Simulation summary

compound & case & method & remark & ΔG° at 25 °C [kJ mol⁻¹] \\
\hline
aqueous conversion of [Sc(C6H5O2)(H2O)6]²⁺ (pentagonal bipyramidal, singlet, ligand bound by 1 phenolic O, protonated at phenolic O) to [Sc(C6H5O2)(H2O)5]²⁺ (octahedral, singlet, ligand bound by 1 phenolic O, protonated at phenolic O) & balanced by liquid water; ligand, in any protonation state: catecholate & ωB97M-V/SMD//B3LYP-D4 with 12 explicit outer waters and a learned potential's vibrations & not checked against measurements; unsure by about 10 kJ/mol & 4.0 \\
the aqueous conversion of [WO2(H2PO4)2(OH)(H2O)]⁻ (distorted octahedral, singlet, ligand bound by 2 phosphoryl O, protonated at phosphoryl O ×4) to [WO(HPO4)(H2PO4)(OH)2]⁻ (octahedral, singlet, ligand bound by 3 phosphoryl O, protonated at phosphoryl O ×3) & balanced by liquid water; ligand, in any protonation state: phosphate & PBE0-D3(BJ)/SMD//B3LYP-D4 with no outer waters & not checked against measurements & 29.1 \\
the aqueous conversion of [WO(C4H4O6)(OH)(H2O)] (distorted square pyramidal, doublet, ligand bound by 1 alcohol O and 1 carboxyl O, protonated at alcohol O and carboxyl O) to [WO(C4H5O6)(OH)2(H2O)2] (octahedral, doublet, ligand bound by 1 carboxyl O, protonated at alcohol O ×2 and carboxyl O) & balanced by liquid water; ligand, in any protonation state: L-tartrate & r2SCAN-D4/SMD//B3LYP-D4 with no outer waters & not checked against measurements & 3.6 \\
aqueous conversion of [Zr(C2H3O2)(OH)(H2O)5]²⁺ (dodecahedral, singlet, ligand bound by 2 carboxyl O) to [Zr(C2H3O2)(OH)(H2O)6]²⁺ (dodecahedral, singlet, ligand bound by 1 carboxyl O) & balanced by liquid water; ligand, in any protonation state: acetate & r2SCAN-D4/SMD//B3LYP-D4 with no outer waters & not checked against measurements & 17.1 \\
aqueous conversion of [In(H3SiO4)2(H2O)5]⁺ (pentagonal bipyramidal, singlet, ligand bound by 2 O, protonated at O ×6) to [In(H3SiO4)2(H2O)4]⁺ (octahedral, singlet, ligand bound by 2 O, protonated at O ×6) & balanced by liquid water; ligand, in any protonation state: silicate & LC-ωPBE-D3(BJ)/SMD//B3LYP-D4 with no outer waters & not checked against measurements & -29.6 \\
the aqueous conversion of [Cd(C4H5O6)(H2O)6]⁺ (capped trigonal prismatic, singlet, ligand bound by 1 carboxyl O, protonated at alcohol O ×2 and carboxyl O) to [Cd(C4H5O6)(H2O)5]⁺ (octahedral, singlet, ligand bound by 1 carboxyl O, protonated at alcohol O ×2 and carboxyl O) & balanced by liquid water; ligand, in any protonation state: L-tartrate & r2SCAN-D4/SMD//B3LYP-D4 with no outer waters & not checked against measurements & -14.9 \\
aqueous conversion of [CeF2(OH)(H2O)5]⁺ (dodecahedral, singlet) to [CeF2(OH)(H2O)4]⁺ (capped trigonal prismatic, singlet) & balanced by liquid water & ωB97M-V/SMD//B3LYP-D4 with no outer waters & not checked against measurements & -0.5 \\
aqueous conversion of [ScCl(H2O)5]²⁺ (octahedral, singlet) to [ScCl(H2O)6]²⁺ (pentagonal bipyramidal, singlet) & balanced by liquid water & ωB97M-V/SMD//B3LYP-D4 with no outer waters & not checked against measurements & 11.0 \\
the aqueous conversion of [Cd(HSO4)(H2O)5]⁺ (octahedral, singlet, ligand bound by 1 sulfuryl O, protonated at sulfuryl O) to [Cd(HSO4)(H2O)6]⁺ (capped octahedral, singlet, ligand bound by 1 sulfuryl O, protonated at sulfuryl O) & balanced by liquid water; ligand, in any protonation state: sulfate & LC-ωPBE-D3(BJ)/SMD//B3LYP-D4 with no outer waters & not checked against measurements & 13.9 \\
aqueous conversion of [MoO(C2O4)(OH)(H2O)2] (distorted octahedral, doublet, ligand bound by 2 carboxyl O) to [MoO(C2HO4)(OH)2(H2O)2] (octahedral, doublet, ligand bound by 1 carboxyl O, protonated at carboxyl O) & balanced by liquid water; ligand, in any protonation state: oxalate & LC-ωPBE-D3(BJ)/SMD//B3LYP-D4 with no outer waters & not checked against measurements & 31.7 \\
aqueous conversion of [Cd(C5H7O2)(OH)(H2O)2] (distorted trigonal bipyramidal, singlet, ligand bound by 2 carbonyl O) to [Cd(C5H7O2)(OH)(H2O)] (tetrahedral, singlet, ligand bound by 2 carbonyl O) & balanced by liquid water; ligand, in any protonation state: acetylacetonate & ωB97M-V/SMD//B3LYP-D4 with no outer waters & not checked against measurements & -0.5 \\
aqueous conversion of [Ba(C5H7O2)(H2O)7]⁺ (capped square antiprismatic, singlet, ligand bound by 2 carbonyl O) to [Ba(C5H7O2)(H2O)6]⁺ (dodecahedral, singlet, ligand bound by 2 carbonyl O) & balanced by liquid water; ligand, in any protonation state: acetylacetonate & ωB97M-V/SMD//B3LYP-D4 with 12 explicit outer waters and a learned potential's vibrations & not checked against measurements; unsure by about 10 kJ/mol & 21.0 \\